| formula | system | theory | remark | maximum coverage before sites run out or added molecules gain over 1.2 eV less than the first [molecules per nm²] |
|---|---|---|---|---|
| clean Mo(110) surface | inhibitor layer of butylamine (bound by BuNH2 → C4H10N* + ½ H2), 1.54 nm² cell | r²SCAN+rVV10 | this method missed its lab check on layers' densities and losses | 5.9 |